Relaxed structures from a DFT study of Be on Al's site at the Al core of the 30° Shockley partial in AlAs (F-43m)

They can include metastable forms and reference structures, such as a clean host or a free molecule. Learned potentials proposed many of the starting structures, and made any amorphous part.

The defect in the perfect supercell (Al287As288Be, charge -1), relaxed in r2SCAN:
576
Lattice="20.8685 -19.675 0 20.8685 19.675 0 0 0 16.0646" pbc="T T T"
As 20.866 -17.217 -0.001
Al 23.184 -16.395 -0.001
As 16.23 -13.939 0
As 23.188 -13.935 -0.001
Al 18.549 -13.117 -0.001
Al 25.508 -13.113 -0.001
As 11.593 -10.658 0
As 18.55 -10.657 0
As 25.511 -10.655 -0.001
Al 13.912 -9.837 0
Al 20.87 -9.837 0
As 13.912 -7.377 0
As 20.872 -7.377 0
Al 9.273 -6.557 0
Al 16.232 -6.556 0
Al 23.194 -6.559 -0.001
As 9.273 -4.098 0
As 16.231 -4.097 0
As 23.191 -4.099 0
Al 4.632 -3.279 0
Al 11.592 -3.276 0
Al 18.552 -3.277 0
As 4.635 -0.819 0
As 11.593 -0.817 0
As 18.551 -0.818 0
As 25.51 -0.822 0
As 39.414 -0.825 -0.001
Al 6.953 0.003 0
Al 13.912 0.005 0
Al 20.871 0.001 0
Al 41.729 -0.003 -0.001
As 6.956 2.462 0
As 13.912 2.463 0
As 20.87 2.46 0
As 27.827 2.456 0
As 34.78 2.453 -0.001
Al 9.275 3.287 -0.001
Al 16.23 3.287 0
Al 23.189 3.278 0
Al 30.148 3.273 -0.001
Al 37.097 3.274 -0.001
As 9.278 5.744 -0.001
As 16.229 5.744 -0.001
As 23.188 5.738 0
As 30.144 5.735 0
Al 18.547 6.564 0
Al 25.506 6.557 0
Al 32.462 6.556 0
As 18.545 9.021 -0.001
As 25.505 9.017 0
Al 20.861 9.838 0
Al 27.823 9.836 0
As 20.862 12.297 -0.001
As 27.823 12.297 0
Al 23.179 13.115 0
As 23.184 15.576 0
Al 33.645 -6.576 1.947
Al 19.706 -16.397 2.007
As 19.709 -13.936 2.008
As 26.666 -13.935 2.007
Al 15.071 -13.118 2.007
Al 22.028 -13.116 2.007
As 15.072 -10.657 2.008
As 22.03 -10.656 2.007
As 28.989 -10.654 2.005
Al 10.434 -9.838 2.008
Al 17.391 -9.837 2.008
Al 24.352 -9.836 2.006
As 10.433 -7.377 2.008
As 17.392 -7.377 2.008
As 24.357 -7.377 2.005
As 31.311 -7.374 1.998
Al 12.752 -6.557 2.008
Al 19.712 -6.557 2.008
Al 26.684 -6.562 1.998
As 5.795 -4.099 2.008
As 12.752 -4.097 2.008
As 19.711 -4.097 2.008
As 26.673 -4.101 2.006
As 33.62 -4.109 1.998
Al 8.113 -3.277 2.008
Al 15.072 -3.276 2.008
Al 22.032 -3.28 2.007
Al 28.998 -3.289 1.997
Al 35.934 -3.292 1.998
As 1.156 -0.821 2.007
As 8.114 -0.818 2.008
As 15.072 -0.817 2.008
As 22.031 -0.82 2.008
As 28.989 -0.826 2.006
As 35.938 -0.826 2.005
Al 3.473 0 2.008
Al 10.433 0.005 2.008
Al 17.391 0.004 2.008
Al 24.352 -0.003 2.007
Al 31.312 -0.017 1.998
Al 38.253 -0.006 2.006
As 31.306 2.449 2.005
As 3.476 2.46 2.008
As 10.434 2.463 2.007
As 17.39 2.462 2.008
As 24.349 2.458 2.008
As 38.258 2.457 2.007
Al 5.795 3.282 2.007
Al 12.753 3.288 2.007
Al 19.71 3.282 2.008
Al 26.669 3.276 2.007
Al 33.622 3.273 2.006
As 12.752 5.744 2.006
As 19.708 5.74 2.008
As 26.666 5.737 2.008
As 33.622 5.736 2.008
Al 8.118 6.565 2.006
Al 15.068 6.577 2.002
Al 22.027 6.559 2.008
Al 28.985 6.555 2.008
As 15.061 9.034 1.992
As 22.026 9.018 2.008
As 28.984 9.016 2.008
Al 10.443 9.847 1.998
Al 17.381 9.844 2.006
Al 24.344 9.837 2.008
As 17.371 12.3 1.992
As 24.343 12.297 2.008
Al 19.689 13.113 2.003
Al 26.661 13.116 2.008
As 19.703 15.574 2.006
Al 22.019 16.393 2.007
As 20.867 -17.216 4.016
Al 23.185 -16.395 4.016
As 16.231 -13.937 4.016
As 23.187 -13.936 4.016
Al 18.549 -13.117 4.016
Al 25.507 -13.115 4.015
As 11.594 -10.658 4.016
As 18.55 -10.656 4.016
As 25.509 -10.656 4.015
Al 13.912 -9.837 4.016
Al 20.871 -9.837 4.016
Al 27.831 -9.836 4.013
As 13.912 -7.377 4.016
As 20.873 -7.377 4.015
As 27.832 -7.378 4.014
Al 9.272 -6.557 4.016
Al 16.232 -6.557 4.016
Al 23.196 -6.559 4.013
Al 30.158 -6.563 4.006
As 9.273 -4.098 4.016
As 16.232 -4.097 4.016
As 23.192 -4.099 4.015
As 30.148 -4.103 4.014
As 37.096 -4.103 4.013
Al 4.632 -3.279 4.016
Al 11.592 -3.276 4.016
Al 18.552 -3.277 4.016
Al 25.515 -3.283 4.013
Al 32.471 -3.291 4.005
As 4.635 -0.82 4.016
As 11.593 -0.817 4.016
As 18.551 -0.817 4.016
As 25.511 -0.823 4.015
As 32.464 -0.828 4.014
As 39.415 -0.822 4.015
Al 6.953 0.002 4.016
Al 13.912 0.005 4.016
Al 20.872 0.001 4.016
Al 27.832 -0.006 4.013
Al 34.782 -0.008 4.013
As 6.955 2.461 4.016
As 13.912 2.463 4.016
As 20.87 2.46 4.016
As 27.828 2.455 4.015
As 34.781 2.455 4.016
Al 9.274 3.284 4.016
Al 16.23 3.287 4.015
Al 23.19 3.278 4.016
Al 30.148 3.272 4.013
Al 37.098 3.276 4.015
As 9.276 5.741 4.015
As 16.227 5.746 4.012
As 23.187 5.738 4.016
As 30.145 5.734 4.015
Al 11.595 6.566 4.014
Al 18.547 6.562 4.015
Al 25.506 6.557 4.016
Al 32.463 6.556 4.016
As 11.595 9.021 4.013
As 18.546 9.02 4.014
As 25.505 9.017 4.016
Al 13.916 9.845 4.011
Al 20.863 9.838 4.015
Al 27.823 9.836 4.016
As 13.905 12.301 4
As 20.86 12.297 4.012
As 27.823 12.297 4.017
Al 16.224 13.11 4.01
Al 23.178 13.115 4.015
As 23.183 15.575 4.016
Al 18.542 16.39 4.014
Al 20.863 19.673 4.016
Al 19.707 -16.397 6.024
As 19.709 -13.936 6.024
As 26.666 -13.935 6.024
Al 15.072 -13.118 6.024
Al 22.028 -13.116 6.024
As 15.072 -10.657 6.024
As 22.029 -10.656 6.024
As 28.987 -10.655 6.024
Al 10.434 -9.838 6.024
Al 17.391 -9.837 6.024
Al 24.351 -9.837 6.024
As 10.433 -7.377 6.024
As 17.393 -7.377 6.024
As 24.352 -7.378 6.024
As 31.306 -7.377 6.024
Al 12.752 -6.557 6.024
Al 19.713 -6.557 6.024
Al 26.675 -6.561 6.023
Al 33.628 -6.564 6.023
As 5.794 -4.099 6.024
As 12.752 -4.097 6.024
As 19.712 -4.098 6.024
As 26.67 -4.101 6.024
As 33.621 -4.103 6.024
Al 8.112 -3.278 6.024
Al 15.072 -3.276 6.024
Al 22.033 -3.28 6.024
Al 28.994 -3.286 6.023
Al 35.94 -3.287 6.024
As 1.156 -0.821 6.024
As 8.114 -0.818 6.024
As 15.072 -0.817 6.024
As 22.031 -0.82 6.024
As 28.988 -0.824 6.024
As 35.939 -0.824 6.024
Al 3.474 0 6.024
Al 10.432 0.004 6.024
Al 17.391 0.005 6.024
Al 24.352 -0.003 6.024
Al 31.309 -0.009 6.024
Al 38.255 -0.005 6.024
As 3.476 2.46 6.024
As 10.433 2.462 6.024
As 17.389 2.464 6.024
As 24.349 2.458 6.024
As 31.305 2.454 6.024
As 38.258 2.457 6.024
Al 5.795 3.282 6.024
Al 12.753 3.285 6.024
Al 19.709 3.282 6.024
Al 26.67 3.275 6.024
Al 33.623 3.275 6.024
As 12.752 5.742 6.024
As 19.707 5.74 6.024
As 26.667 5.736 6.024
As 33.622 5.737 6.024
Al 8.118 6.562 6.024
Al 15.071 6.565 6.024
Al 22.026 6.559 6.024
Al 28.986 6.554 6.024
As 15.069 9.022 6.024
As 22.025 9.018 6.024
As 28.984 9.015 6.024
Al 10.441 9.84 6.024
Al 17.387 9.839 6.024
Al 24.343 9.837 6.024
As 17.385 12.297 6.024
As 24.341 12.297 6.024
Al 19.702 13.114 6.024
Al 26.66 13.116 6.024
As 19.705 15.574 6.024
Al 22.022 16.394 6.024
As 20.867 -17.216 8.032
Al 23.185 -16.395 8.033
As 16.231 -13.937 8.032
As 23.187 -13.936 8.032
Al 18.549 -13.117 8.032
Al 25.507 -13.115 8.033
As 11.594 -10.658 8.032
As 18.55 -10.656 8.032
As 25.508 -10.656 8.032
Al 13.912 -9.837 8.032
Al 20.87 -9.837 8.033
Al 27.831 -9.836 8.035
As 13.912 -7.377 8.032
As 20.873 -7.377 8.033
As 27.832 -7.378 8.033
Al 9.272 -6.557 8.032
Al 16.232 -6.556 8.032
Al 23.195 -6.559 8.034
Al 30.157 -6.563 8.041
As 9.273 -4.097 8.032
As 16.232 -4.097 8.032
As 23.192 -4.099 8.032
As 30.147 -4.102 8.033
As 37.095 -4.103 8.035
Al 4.632 -3.279 8.033
Al 11.592 -3.276 8.032
Al 18.552 -3.277 8.032
Al 25.514 -3.283 8.034
Al 32.471 -3.291 8.041
As 4.635 -0.82 8.033
As 11.593 -0.817 8.032
As 18.551 -0.817 8.032
As 25.51 -0.822 8.032
As 32.464 -0.827 8.033
As 39.415 -0.822 8.033
Al 6.953 0.002 8.033
Al 13.912 0.005 8.033
Al 20.872 0.001 8.032
Al 27.832 -0.006 8.034
Al 34.782 -0.007 8.035
As 6.955 2.461 8.032
As 13.912 2.463 8.033
As 20.87 2.46 8.032
As 27.828 2.456 8.033
As 34.781 2.456 8.033
Al 9.274 3.284 8.033
Al 16.23 3.287 8.034
Al 23.19 3.278 8.032
Al 30.148 3.272 8.034
Al 37.098 3.276 8.033
As 9.276 5.741 8.033
As 16.227 5.746 8.036
As 23.187 5.738 8.032
As 30.145 5.734 8.033
Al 11.595 6.566 8.034
Al 18.547 6.562 8.033
Al 25.506 6.557 8.032
Al 32.463 6.556 8.033
As 11.595 9.021 8.034
As 18.546 9.02 8.034
As 25.505 9.017 8.032
Al 13.915 9.845 8.037
Al 20.863 9.838 8.033
Al 27.823 9.836 8.032
As 13.905 12.301 8.047
As 20.86 12.297 8.036
As 27.822 12.297 8.032
Al 16.224 13.11 8.037
Al 23.178 13.115 8.034
As 23.183 15.575 8.033
Al 18.542 16.39 8.034
Al 20.863 19.673 8.033
Al 19.706 -16.397 10.041
As 19.709 -13.936 10.04
As 26.666 -13.935 10.041
Al 15.071 -13.118 10.041
Al 22.028 -13.116 10.041
As 15.072 -10.657 10.04
As 22.03 -10.656 10.04
As 28.988 -10.654 10.042
Al 10.434 -9.838 10.04
Al 17.39 -9.837 10.04
Al 24.351 -9.836 10.042
As 10.433 -7.377 10.04
As 17.391 -7.377 10.04
As 24.357 -7.377 10.042
As 31.31 -7.373 10.049
Al 12.752 -6.556 10.04
Al 19.712 -6.557 10.04
Al 26.683 -6.561 10.049
As 5.794 -4.099 10.041
As 12.752 -4.097 10.04
As 19.711 -4.097 10.04
As 26.672 -4.101 10.041
As 33.619 -4.109 10.049
Al 8.113 -3.277 10.04
Al 15.072 -3.276 10.04
Al 22.032 -3.28 10.04
Al 28.998 -3.289 10.049
Al 35.933 -3.292 10.05
As 1.156 -0.821 10.041
As 8.114 -0.818 10.041
As 15.072 -0.817 10.04
As 22.031 -0.82 10.04
As 28.989 -0.826 10.041
As 35.938 -0.826 10.043
Al 3.473 0 10.041
Al 10.433 0.005 10.041
Al 17.391 0.004 10.04
Al 24.352 -0.003 10.04
Al 31.312 -0.017 10.05
Al 38.253 -0.006 10.042
As 31.306 2.449 10.042
As 3.476 2.46 10.041
As 10.434 2.463 10.041
As 17.39 2.463 10.041
As 24.349 2.458 10.04
As 38.257 2.457 10.041
Al 5.795 3.282 10.041
Al 12.753 3.287 10.041
Al 19.71 3.282 10.04
Al 26.669 3.276 10.041
Al 33.622 3.273 10.042
As 12.752 5.744 10.043
As 19.708 5.74 10.041
As 26.666 5.737 10.04
As 33.621 5.736 10.04
Al 8.118 6.565 10.042
Al 15.068 6.577 10.046
Al 22.027 6.559 10.04
Al 28.985 6.556 10.04
As 22.026 9.018 10.041
As 28.984 9.017 10.04
Al 10.443 9.847 10.05
Al 17.38 9.844 10.042
Al 24.344 9.837 10.041
As 24.343 12.297 10.041
Al 19.69 13.114 10.046
Al 26.661 13.116 10.041
As 19.703 15.574 10.043
Al 22.019 16.393 10.041
Al 33.644 -6.575 10.099
As 15.062 9.033 10.055
As 17.372 12.3 10.055
As 20.866 -17.217 12.049
Al 23.184 -16.395 12.049
As 16.23 -13.939 12.049
As 23.188 -13.935 12.049
Al 18.549 -13.117 12.049
Al 25.508 -13.113 12.049
As 11.593 -10.658 12.048
As 18.55 -10.657 12.048
As 25.511 -10.655 12.049
Al 13.912 -9.837 12.048
Al 20.87 -9.837 12.048
As 13.912 -7.377 12.048
As 20.871 -7.377 12.048
Al 9.273 -6.557 12.048
Al 16.232 -6.556 12.048
Al 23.194 -6.559 12.049
As 9.273 -4.098 12.048
As 16.231 -4.097 12.048
As 23.191 -4.099 12.048
As 30.155 -4.108 12.05
Al 4.632 -3.279 12.049
Al 11.592 -3.276 12.048
Al 18.551 -3.277 12.048
Al 25.514 -3.284 12.05
As 4.635 -0.819 12.049
As 11.593 -0.817 12.048
As 18.551 -0.818 12.048
As 25.51 -0.822 12.048
As 39.414 -0.825 12.049
Al 6.953 0.003 12.049
Al 13.912 0.005 12.048
Al 20.871 0.001 12.048
Al 27.832 -0.006 12.05
Al 41.729 -0.003 12.049
As 6.956 2.462 12.049
As 13.912 2.463 12.049
As 20.87 2.46 12.048
As 27.827 2.456 12.048
As 34.78 2.453 12.049
Al 9.275 3.287 12.049
Al 16.23 3.287 12.049
Al 23.189 3.278 12.048
Al 30.148 3.273 12.049
Al 37.097 3.274 12.049
As 9.278 5.744 12.049
As 16.229 5.744 12.05
As 23.188 5.738 12.048
As 30.144 5.735 12.048
Al 18.547 6.564 12.049
Al 25.506 6.557 12.048
Al 32.462 6.556 12.048
As 18.545 9.021 12.049
As 25.505 9.017 12.049
Al 20.861 9.838 12.049
Al 27.823 9.836 12.049
As 27.823 12.297 12.049
Al 23.179 13.115 12.049
As 23.184 15.575 12.049
Al 27.833 -9.831 12.054
As 27.849 -7.375 12.054
Al 30.191 -6.575 12.097
As 37.091 -4.108 12.055
Al 32.493 -3.321 12.097
As 32.467 -0.846 12.054
Al 34.777 -0.012 12.054
Al 11.596 6.577 12.051
As 11.599 9.028 12.055
Al 13.905 9.905 12.061
As 20.862 12.297 12.05
Al 16.164 13.1 12.061
Al 18.532 16.387 12.051
As 13.84 12.347 12.17
Al 19.703 -16.4 14.056
As 19.708 -13.938 14.056
As 26.671 -13.93 14.056
Al 15.071 -13.118 14.056
Al 22.027 -13.117 14.056
As 15.072 -10.657 14.056
As 22.029 -10.657 14.056
As 29.004 -10.643 14.056
Al 10.434 -9.838 14.057
Al 17.39 -9.837 14.056
Al 24.35 -9.837 14.056
Al 31.32 -9.771 14.056
As 10.433 -7.377 14.057
As 17.391 -7.377 14.056
As 24.353 -7.378 14.056
As 31.447 -7.328 14.055
Al 12.752 -6.556 14.057
Al 19.712 -6.557 14.056
Al 26.679 -6.564 14.056
Be 33.621 -6.56 14.055
As 33.622 -4.254 14.055
As 5.794 -4.099 14.057
As 12.752 -4.097 14.056
As 19.711 -4.097 14.056
As 26.673 -4.102 14.056
Al 8.113 -3.277 14.057
Al 15.072 -3.276 14.056
Al 22.032 -3.28 14.056
Al 29 -3.291 14.056
Al 35.882 -3.32 14.056
As 1.157 -0.82 14.056
As 8.114 -0.818 14.056
As 15.072 -0.817 14.056
As 22.031 -0.82 14.056
As 28.989 -0.826 14.056
As 35.932 -0.845 14.056
Al 3.474 0.001 14.057
Al 10.433 0.005 14.056
Al 17.391 0.004 14.056
Al 24.352 -0.003 14.056
Al 31.313 -0.012 14.056
Al 38.244 -0.015 14.056
As 3.478 2.461 14.056
As 10.434 2.463 14.056
As 17.39 2.463 14.057
As 24.349 2.458 14.056
As 31.305 2.452 14.056
As 38.255 2.45 14.056
Al 5.797 3.286 14.056
Al 12.753 3.288 14.056
Al 19.709 3.282 14.056
Al 26.669 3.276 14.056
Al 33.622 3.274 14.056
As 12.753 5.744 14.056
As 19.708 5.74 14.056
As 26.666 5.737 14.056
As 33.621 5.736 14.056
Al 8.123 6.575 14.056
Al 15.069 6.577 14.057
Al 22.026 6.559 14.056
Al 28.985 6.555 14.056
As 15.063 9.028 14.056
As 22.026 9.018 14.057
As 28.984 9.016 14.057
Al 17.377 9.846 14.056
Al 24.343 9.837 14.057
As 17.377 12.301 14.056
As 24.343 12.297 14.057
Al 19.69 13.113 14.057
Al 26.661 13.116 14.057
As 19.704 15.574 14.057
Al 22.019 16.393 14.057
As 13.84 12.347 15.94
Al 30.191 -6.575 16.015
Al 32.493 -3.321 16.014
Al 27.834 -9.831 16.058
As 27.849 -7.375 16.058
As 30.156 -4.109 16.061
As 37.091 -4.109 16.057
Al 25.515 -3.284 16.062
As 32.467 -0.846 16.058
Al 27.832 -0.007 16.062
Al 34.777 -0.012 16.058
Al 11.596 6.577 16.062
As 11.599 9.028 16.057
Al 13.905 9.905 16.05
Al 16.164 13.1 16.05
Al 18.532 16.387 16.062
